[DD-r²SCAN] wurtzite GaN, (V_Ga–In_Ga) defect complex, spin magnetic moments of 2 and 1 μB in charge states -1 and -2, respectively, metastable in charge state -2 (remark: from an extrapolated curve; such barriers missed their lab check, and real ones can be far lower): classical capture barrier from the configuration-coordinate curves (electron capture at charge -1) = 0.31 eV, classical capture barrier from the configuration-coordinate curves (hole capture at charge -2) = 1.52 eV
[r2SCAN] c-Si, (Cr_i–Zn_Si) defect complex, N↑ − N↓ equivalent to 3 μB at q = +1 and 4 μB at q = 0 (remark: from an extrapolated curve; such barriers missed their lab check, and real ones can be far lower): classical capture barrier from the configuration-coordinate curves (electron capture at charge +1) = 0.82 eV, classical capture barrier from the configuration-coordinate curves (hole capture at charge 0) = 0.23 eV
[DD-r²SCAN] wurtzite AlN (space group P63mc), Re on Al's site, net spin 1 μB at charge -1 and 0 μB at charge -2, in a metastable form at charge -1 (remark: a lower electronic state was found; such barriers missed their lab check, and real ones can be far lower): classical capture barrier from the configuration-coordinate curves (electron capture at charge -1) = 0.04 eV, Marcus capture barrier (electron capture at charge -1) = 0.05 eV
[DD-r²SCAN] B3 AlAs, Al_As, N↑ − N↓ equivalent to 2 μB at q = 0 and 1 μB at q = -1 (remark: from an extrapolated curve; such barriers missed their lab check, and real ones can be far lower): classical capture barrier from the configuration-coordinate curves (electron capture at charge 0) = 0.54 eV, classical capture barrier from the configuration-coordinate curves (hole capture at charge -1) = 0.75 eV
[r2SCAN] zinc-blende InP, Mn_In, N↑ − N↓ equivalent to 4 μB at q = 0 and 5 μB at q = -1 (remark: depends on the cell's size; from an extrapolated curve; such barriers missed their lab check, and real ones can be far lower): classical capture barrier from the configuration-coordinate curves (electron capture at charge 0) = 0.96 eV, classical capture barrier from the configuration-coordinate curves (hole capture at charge -1) = 0.08 eV
[HSE06] rutile GeO2, N_O, spin magnetic moments of 1 and 0 μB in charge states +4 and +3, respectively, metastable in charge state +3 (remark: it has rearranged away from the named sites; the same atoms are lower as another defect; one charge is never the lowest (negative U); from an extrapolated curve; such barriers missed their lab check, and real ones can be far lower): classical capture barrier from the configuration-coordinate curves (electron capture at charge +4) = 0.28 eV
[DD-r²SCAN] baddeleyite (ZrO2), Tc_Zr, N↑ − N↓ equivalent to 0 μB at q = +3 and 1 μB at q = +2 (remark: the host also self-traps holes; such barriers missed their lab check, and real ones can be far lower): classical capture barrier from the configuration-coordinate curves (hole capture at charge +2) = 0.00 eV, Marcus capture barrier (hole capture at charge +2) = 0.00 eV
[r2SCAN] ZnTe (space group F-43m), Cu on Zn's site, net spin 1 μB at charge 0 and 0 μB at charge -1 (remark: depends on the cell's size; from an extrapolated curve; such barriers missed their lab check, and real ones can be far lower): classical capture barrier from the configuration-coordinate curves (hole capture at charge -1) = 0.09 eV
[HSE06] ordered Hf0.5Zr0.5O2 (space group #7), (V_O–Sc_Hf) defect complex, at an O site coordinated by 2 Hf and 1 Zr (mean distance 2.11 Å), magnetic moment 0 μB in charge state +1 and 1 μB in charge state 0 (remark: the host also self-traps holes; such barriers missed their lab check, and real ones can be far lower): classical capture barrier from the configuration-coordinate curves (hole capture at charge 0) = 2.21 eV, Marcus capture barrier (hole capture at charge 0) = 2.01 eV
[DD-r²SCAN] HfO2 (space group Pca21), In on Hf's site, net spin 0 μB at charge -1 and 1 μB at charge -2 (remark: one charge is never the lowest (negative U); from an extrapolated curve; such barriers missed their lab check, and real ones can be far lower): classical capture barrier from the configuration-coordinate curves (electron capture at charge -1) = 0.13 eV, Marcus capture barrier (electron capture at charge -1) = 0.16 eV
[DD-r²SCAN] 4H-SiC, Ru_i, N↑ − N↓ equivalent to 0 μB at q = +2 and 1 μB at q = +1 (remark: the carrier changes its orbital on the way; from an extrapolated curve; such barriers missed their lab check, and real ones can be far lower): classical capture barrier from the configuration-coordinate curves (electron capture at charge +2) = 0.88 eV
[DD-r²SCAN] zinc-blende GaAs (space group F-43m), Nb on Ga's site, net spin 1 μB at charge +1 and 2 μB at charge 0 (remark: such barriers missed their lab check, and real ones can be far lower): classical capture barrier from the configuration-coordinate curves (electron capture at charge +1) = 2.42 eV, Marcus capture barrier (electron capture at charge +1) = 2.47 eV, classical capture barrier from the configuration-coordinate curves (hole capture at charge 0) = 0.05 eV, Marcus capture barrier (hole capture at charge 0) = 0.05 eV
[HSE06] cubic Sc2O3 (space group Ia-3), vacancy of O, net spin 1 μB at charge +1 and 0 μB at charge 0 (remark: such barriers missed their lab check, and real ones can be far lower): classical capture barrier from the configuration-coordinate curves (electron capture at charge +1) = 0.14 eV, Marcus capture barrier (electron capture at charge +1) = 0.11 eV
[HISS] bixbyite In2O3, Ag_In, 6-coordinate In site, mean In–O bond length 2.19 Å, spin-only moments 0 μB (charge 0) and 1 μB (charge -1) (remark: the host also self-traps holes; such barriers missed their lab check, and real ones can be far lower): classical capture barrier from the configuration-coordinate curves (hole capture at charge -1) = 0.32 eV, Marcus capture barrier (hole capture at charge -1) = 0.19 eV
[HISS] alpha-quartz SiO2, (O_i–P_Si) defect complex, spin magnetic moments of 1 and 0 μB in charge states 0 and -1, respectively, metastable in charge state -1 (remark: from an extrapolated curve; such barriers missed their lab check, and real ones can be far lower): classical capture barrier from the configuration-coordinate curves (hole capture at charge -1) = 1.51 eV
[HISS] zircon-type HfSiO4, Sc_Hf, N↑ − N↓ equivalent to 1 μB at q = 0 and 0 μB at q = -1 (remark: the same atoms are lower as another defect; from an extrapolated curve; such barriers missed their lab check, and real ones can be far lower): classical capture barrier from the configuration-coordinate curves (hole capture at charge -1) = 0.04 eV, Marcus capture barrier (hole capture at charge -1) = 0.06 eV
[DD-r²SCAN] rutile TiO2, Ni_Ti, N↑ − N↓ equivalent to 2 μB at q = +2 and 1 μB at q = +1 (remark: the same atoms are lower as another defect; the spin is unsure; one charge is never the lowest (negative U); depends on the cell's size; the host also self-traps holes; from an extrapolated curve; such barriers missed their lab check, and real ones can be far lower): classical capture barrier from the configuration-coordinate curves (hole capture at charge +1) = 0.09 eV, Marcus capture barrier (hole capture at charge +1) = 0.08 eV
[DD-r²SCAN] 3C-GaP, Ir_Ga, spin magnetic moments of 0 and 1 μB in charge states 0 and -1, respectively, metastable in charge state -1 (remark: the spin is unsure; a lower electronic state was found; from an extrapolated curve; such barriers missed their lab check, and real ones can be far lower): classical capture barrier from the configuration-coordinate curves (hole capture at charge -1) = 1.27 eV
[r2SCAN] hexagonal La2O3 (space group P-3m1), Bi on La's site, net spin 1 μB at charge -1 and 0 μB at charge -2 (remark: one charge is never the lowest (negative U); the same atoms are lower as another defect; the host also self-traps holes; such barriers missed their lab check, and real ones can be far lower): classical capture barrier from the configuration-coordinate curves (hole capture at charge -2) = 1.47 eV, Marcus capture barrier (hole capture at charge -2) = 0.91 eV
[HSE06] β-Si3N4, (H_i–O_N) defect complex, N site type: 3 × Si at mean 1.74 Å, spin polarization 1 μB at q = -1 and 0 μB at q = -2, metastable minimum used for q = -1 (remark: one charge is never the lowest (negative U); it has rearranged away from the named sites; the pair isn't bound at some charges; one vibration describes it poorly; such barriers missed their lab check, and real ones can be far lower): classical capture barrier from the configuration-coordinate curves (electron capture at charge -1) = 0.02 eV, Marcus capture barrier (electron capture at charge -1) = 0.00 eV, classical capture barrier from the configuration-coordinate curves (hole capture at charge -2) = 2.49 eV, Marcus capture barrier (hole capture at charge -2) = 0.53 eV
[HISS] bixbyite Y2O3, Sb_Y, 6-coordinate Y site, mean Y–O bond length 2.28 Å, spin-only moments 1 μB (charge -3) and 0 μB (charge -4) (remark: it has rearranged away from the named sites; one charge is never the lowest (negative U); the same atoms are lower as another defect; such barriers missed their lab check, and real ones can be far lower): classical capture barrier from the configuration-coordinate curves (electron capture at charge -3) = 0.03 eV, Marcus capture barrier (electron capture at charge -3) = 0.03 eV
[HISS] zinc-blende Si0.5Ge0.5 (space group #216), (H_i–V_Si) defect complex, alloy with ordered site occupancy, spin-only moment 0 μ_B at charge state +1, 1 μ_B at charge state 0 (remark: the carrier changes its orbital on the way; from an extrapolated curve; such barriers missed their lab check, and real ones can be far lower): classical capture barrier from the configuration-coordinate curves (electron capture at charge +1) = 1.65 eV
[HISS] MgO (space group Fm-3m), Hg on Mg's site, net spin 1 μB at charge -1 and 0 μB at charge -2 (remark: such barriers missed their lab check, and real ones can be far lower): classical capture barrier from the configuration-coordinate curves (electron capture at charge -1) = 0.00 eV, Marcus capture barrier (electron capture at charge -1) = 0.00 eV